Simulation summary

compound & symmetry & case & method & remark & result \\
\hline
CoNi4Si10 & Immm & +3% uniaxial strain along [001] & WC & - & density of states within about 0.4 eV of the Fermi energy 0.240 states/eV per atom \\
Ge$_{2}$Si$_{4}$C & Cm & -3% biaxial strain parallel to (010) & DFT-PBEsol & - & density of states within about 0.4 eV of the Fermi energy 0.089 states/eV per atom \\
Ta$_{2}$NaO$_{5}$ & Pmmn & keeping the NaV$_{2}$O$_{5}$ lattice & DFT-PBEsol & - & density of states within about 0.4 eV of the Fermi energy 0.221 states/eV per atom \\
AuSbAsCl & P3m1 & - & r2SCAN+rVV10 & - & density of states within about 0.4 eV of the Fermi energy 0.401 states/eV per atom \\
LiMoPO5 & Pnma & - & DFT (LDA) & - & density of states within about 0.4 eV of the Fermi energy 0.272 states/eV per atom; spin polarization around the Fermi energy 11.54 %; maximum local spin moment 0.759 μ_B \\
K4AgInH8 & Cmmm & - & WC & - & density of states within about 0.4 eV of the Fermi energy 0.302 states/eV per atom \\
MoCrN$_{2}$ & Cm & +2.4% biaxial strain in (100), no Poisson relaxation & DFT-PBEsol & doubtful: the cells may differ in a second way, such as a distortion that only some of them made, so their differences needn't come from the stated change & density of states within about 0.4 eV of the Fermi energy 0.552 states/eV per atom; strain energy 24.66 meV/atom \\
Cd6S3Se2Te & P4/mmm & on the lattice of Sn6S3Se2Te & DFT-PBEsol & doubtful & density of states within about 0.4 eV of the Fermi energy 0.228 states/eV per atom \\
Cu$_{9}$AlPt$_{2}$ & P4/mmm & - & DFT (LDA) & - & density of states within about 0.4 eV of the Fermi energy 0.313 states/eV per atom \\
Co2ZnSn & P4/mmm & no spin & DFT (LDA) & - & density of states within about 0.4 eV of the Fermi energy 0.717 states/eV per atom \\
Hf$_{2}$WNbGe$_{8}$ & Pmmm & keeping the NbWMo$_{2}$Ge$_{8}$ lattice & AM05 & - & density of states within about 0.4 eV of the Fermi energy 0.385 states/eV per atom \\
Fe3Co3PtNi5 & Pm & -1.2% uniaxial strain along [001] & DFT-PBEsol & - & density of states within about 0.4 eV of the Fermi energy 0.831 states/eV per atom; spin polarization around the Fermi energy -42.72 %; maximum local spin moment 2.746 μ_B; strain energy 1.100 meV/atom; uniaxial stress σ (positive in tension) -2.548 GPa \\